Li2TiBr6 (P-31m) by DFT (LDA) (remark: doubtful: it includes the strain energy of another functional's geometry) → formation energy per atom -1.65 eV atom⁻¹
ScGa3C3 (P63/mmc) by SCAN+rVV10 (remark: doubtful: it includes the strain energy of another functional's geometry) → formation energy per atom 0.01 eV atom⁻¹
Ti5Mo4Ni (P4/mmm) by PET-OMat-S (machine-learned potential) → formation energy per atom -0.13 eV atom⁻¹
MgCdIn4Se8 (R3m) by hybrid DFT (HSE06) (remark: doubtful: it includes the strain energy of another functional's geometry) → formation energy per atom -0.73 eV atom⁻¹
ZrTiMn2Co2 (Pc) by DFT-PBEsol → formation energy per atom -0.30 eV atom⁻¹
Ag2HgSiOTe3 (Cm) by DFT (r2SCAN) → formation energy per atom -0.39 eV atom⁻¹
Mg2HgSe2Te (Cmc21) by DFT (LDA) (remark: doubtful: it includes the strain energy of another functional's geometry) → formation energy per atom -0.80 eV atom⁻¹
La2AuZnSi2 (P-6m2) by vdW-DF-cx (remark: doubtful: it includes the strain energy of another functional's geometry) → formation energy per atom -0.75 eV atom⁻¹
Sn2HfGeO6 (R3) by rev-vdW-DF2 → formation energy per atom -2.18 eV atom⁻¹
LiMgLa2Ru2Si4 (C222) by PET-OMat-S (machine-learned potential) → formation energy per atom -0.55 eV atom⁻¹
TiV2NiSi2 (R-3m) by RPA@r²SCAN → formation energy per atom 0.00 eV atom⁻¹
Au2CuSnTe4 (I-42m) by OFR2 → formation energy per atom -0.09 eV atom⁻¹
HfTi2VO8 (C222) by DFT (LDA) (remark: doubtful: it includes the strain energy of another functional's geometry) → formation energy per atom -3.30 eV atom⁻¹
HfTiAsSb (P63mc) by PET-MAD-S 1.6 (machine-learned potential) → formation energy per atom -0.75 eV atom⁻¹
YAg2In2 (I4/mmm) by DFT (r2SCAN) → formation energy per atom -0.27 eV atom⁻¹
NbPdTe4 (Cm) by rev-vdW-DF2 → formation energy per atom -0.33 eV atom⁻¹